Simulation summary

crystal & symmetry & system & expt. & theory & remark & result \\
\hline
Hf$_4$CN$_3$ & R$\bar{3}$m & aluminum at an interstitial site & - & r2SCAN & with one N atom pushed out of its site & insertion voltage V$_{ins}$ (one Al atom added) -2.65 V; volume occupied by a single inserted Al atom 24.4 Å3 \\
MgNiSiO$_4$ & Pnma & - & - & r2SCAN+U+rVV10 & - & magnetic moment 0.00 μB per atom \\
α-magnesium pyrovanadate & P2$_1$/c & - & - & a fit to the RPA's screening (on r2SCAN's bands) & - & range-separation parameter of the model dielectric function 1.37 Å⁻¹ \\
Sr$_8$Pd$_{23}$PtO$_{32}$ & I$\bar{4}$m2 & - & - & r2SCAN & - & density 8.01 g/cc; energy relative to competing phases 0 meV atom⁻¹; cohesion energy 4.51 eV/atom \\
Y$_2$ZrN$_3$ & Immm & - & - & r2SCAN & - & volume 13.6 Å³ per atom \\
Ta$_2$Mo$_2$C$_3$ & C2/m & - & - & r2SCAN & - & density 11.75 g/cc; energy relative to competing phases 44 meV atom⁻¹; cohesion energy 7.53 eV/atom; D(E$_F$) 0.39 per eV per atom \\
GeSb$_2$Se$_4$ & R$\bar{3}$m & - & - & HSE06 & - & theoretical bandgap 0.46 eV \\
KAlO2 & I-42d & - & KAlO2 (Pbca): formation enthalpy = -1141 kJ/mol (298 K) & r2SCAN+rVV10 & - & formation energy per atom -2.85 eV/atom \\
Ca3Ga3N5 & P-1 & - & - & HSE06 & - & theoretical E$_g$^dir 2.97 eV; theoretical band gap including spin-orbit coupling 2.97 eV \\
titanium monoantimonide (TiSb) & Fm$\bar{3}$m & - & - & r2SCAN & - & density 6.38 g/cc; energy relative to competing phases 163 meV atom⁻¹; cohesion energy 4.02 eV/atom; D(E$_F$) 0.70 per eV per atom \\
GdNi3 & R-3m & - & - & r2SCAN & - & shear modulus 58 GPa; Young's modulus 154 GPa \\
Mg$_4$TiN$_4$ & P$\bar{1}$ & - & - & HSE06 & - & theoretical bandgap 2.82 eV \\
lithium aluminium oxide (LiAlO$_2$) & Pna2$_1$ & - & density = 2.685 g/cm³ (β, orthorhombic) & r2SCAN & - & density 2.72 g/cc; energy relative to competing phases 6 meV atom⁻¹; cohesion energy 5.67 eV/atom \\
As$_2$Se$_2$S & C2/m & - & - & r2SCAN+rVV10 & - & shear modulus 20 GPa; Young's modulus 47 GPa \\
RbKMn$_2$Ga$_4$(PO$_4$)$_6$·4H$_2$O & C2 & - & - & r2SCAN+U & - & density 3.29 g/cc; energy relative to competing phases -3 meV atom⁻¹ \\
(10$\bar{1}$0) Zr$_2$Fe$_{12}$P$_7$ surface & P$\bar{6}$ & - & - & PET-MAD, on structures that it relaxed and DFT didn't & on the Fe2P side of (10−10), next to Fe & energy barrier for H$_2$(ads) dissociation from a machine learning force field (MLFF), with structures optimised by the same model 0.01 eV; E$_{TS}$ for H$_2$ dissociation (relaxed and evaluated with an ML potential) -1.02 eV; co-adsorption energy of neighbouring H$_2$ fragments from a machine-learning interatomic potential at its own optimised geometries -1.46 eV \\
KNd$_2$AgS$_4$ & Cmcm & - & - & HSE06 & 4f levels left out & theoretical bandgap 2.09 eV \\
(112) ZrAl$_2$Si surface & I$\bar{4}$m2 & - & - & RPBE & - & RPBE E$_{ads}$(H$_2$, molecular) -0.34 eV \\
Ca$_3$Pd$_7$B$_2$ & R$\bar{3}$m & - & - & r2SCAN & - & formation energy per atom -0.66 eV/atom \\
TiRhGe & Pnma & - & - & r2SCAN & - & volume 15.1 Å³ per atom \\
(111) LiPdTe surface & F$\bar{4}$3m & - & - & r2SCAN & - & surface energy per unit area 0.59 J/m2 \\
(110) Heusler Ni$_2$HfAl surface & - & treated as non-magnetic & - & PBEsol & - & workfunction 4.12 eV \\
MgPtBi & F$\bar{4}$3m & - & - & r2SCAN & - & density 10.53 g/cc; cohesion energy 3.83 eV/atom; D(E$_F$) 0.37 per eV per atom \\
Zr$_2$Fe$_3$Ir & R$\bar{3}$m & - & - & r2SCAN & - & volume 15.5 Å³ per atom \\
hcp Fe & P63/mmc & compare: elements & Fe (phase not stated): band gap = 0 eV (a metal, no gap) & RPBE & - & bandgap computed using the RPBE functional 0.00 eV \\
La2MgTiO6 & P21/c & - & - & r2SCAN+rVV10 & - & density 6.12 g/cc; energy relative to competing phases -50 meV atom⁻¹; cohesion energy 6.86 eV/atom \\
SrV$_2$O$_5$ & Pmmn & - & - & r2SCAN+U & - & density 4.19 g/cc; energy relative to competing phases -1 meV atom⁻¹ \\
(331) Ta$_2$MoIr surface & Fm$\bar{3}$m & - & - & r2SCAN & - & surface energy per unit area 2.86 J/m2 \\
HgCd5O6 & C2/m & interstitial C & - & r2SCAN & - & binding energy for single-C insertion -2.57 eV; volume occupied by a single inserted C atom 33.8 Å3; M$_{tot}$(host cell + one C atom) − M$_{tot}$(host cell) 0.00 μ_B \\
Rb$_2$MgSnTe$_4$ & I$\bar{4}$2m & - & - & r2SCAN+rVV10 & - & density 4.79 g/cc; energy relative to competing phases -31 meV atom⁻¹; cohesion energy 3.05 eV/atom \\
Cu2MgSnTe4 & I-42m & (001) surface & - & the study of adsorption in HSE06+D4 (starting from r2SCAN+rVV10's structures) & - & CO adsorption energy (HSE06+D4) -0.51 eV \\
(112) Pr$_5$Si$_4$ surface & P4$_1$2$_1$2 & - & - & r2SCAN & - & surface energy per unit area 1.07 J/m2 \\